Computed values

formula, symmetry, case, method, remark, result, experimental value
PdAg2F5, "P-1, #2", "neutral vacant fluorine site (VF) (site 3 of 3), 32-atom simulation cell, with respect to the elemental phases", GGA-PBEsol, doubtful, formation energy 2.41 eV, -
Zr3GaN, "Cmcm, #63", "oxygen dopant on a nitrogen site (ON), 1 out of 6", HSE, -, density of states within about 0.4 eV of the Fermi level 0.406 states/eV per atom, -
WPO4F, "C2/c, #15", "neutral vacant fluorine site (VF), 28 atoms/cell", GGA-PBEsol, -, density of states within about 0.4 eV of the Fermi level 0.480 states/eV per atom, -
Rh2O3(II)-type alumina, -, "cobalt dopant on an aluminum site (CoAl), 1 out of 16", HSE, -, calculated widest gap near the Fermi level 5.036 eV; calculated gap between filled and empty levels 5.036 eV, undoped Al2O3 (phase not stated): band gap = 8.8 eV
CuFeCl3Br, "P1, #1", "nickel dopant on an iron site (NiFe), 1 out of 4", PBEsol+U, -, net spin moment of the cell 1.999 μB; largest spin moment on one atom 4.088 μB, -
Nb2Mo3, "P4/mmm, #123", "(110) surface plane, 6.7 Å thick film", r²SCAN+SOC, -, work function 4.63 eV, -
CaGa4O7, C2/c, "Pd substituting for Ga (site 1 of 2), 6.25% Pd", GGA-PBEsol, -, net spin moment of the cell 1 μB; largest spin moment on one atom 0.449 μB, -
RuRhAl12, "Amm2, #38", -, WC, -, density of states within about 0.4 eV of the Fermi level 0.322 states/eV per atom, -